First-principles data

With DFT-r2SCAN, we obtain for wurtzite-stannite Cu2CdGeS4 (Pmn21) a highest phonon frequency of 396 cm-1, a highest longitudinal phonon frequency at gamma of 396 cm-1, a mean phonon frequency of 200 cm-1, a Debye temperature of the mean phonon frequency of 384 K, a widest phonon gap of 64 cm-1 and a zero point energy of 37.2 meV/atom.
Calculations on F1 Mn3 O12 Sr5 (P6_3/m) with r2SCAN+U yield a highest phonon frequency of 869 cm-1, a mean phonon frequency of 327 cm-1, a Debye temperature of the mean phonon frequency of 628 K, a widest phonon gap of 367 cm-1, a zero point energy of 60.9 meV/atom and an isochoric specific heat at 298 K of 0.508 J/(g K).